Calculated properties

At the r²SCAN+rVV10 level, CdBe4Te5 (cadmium beryllium telluride) (#119) shows a formation energy per atom of -0.4 eV atom⁻¹.
According to r2SCAN meta-GGA, ilmenite-type MgO3Sn has a lattice thermal conductivity along the most conductive direction at 300 K (BTE, r2SCAN) of 14.07 W m⁻¹ K⁻¹.